| Formula | System | Functional | Remark | E_ad (negative values indicate attraction to the surface) [eV] |
|---|---|---|---|---|
| EtOH adsorbed on α-cristobalite SiO2(101) with 4.9 NH2 per nm² | molecular adsorption, coverage 0.61 nm⁻² | r²SCAN+rVV10 | not checked against measurements; the surface is metastable, as it has a lower form | -0.67 |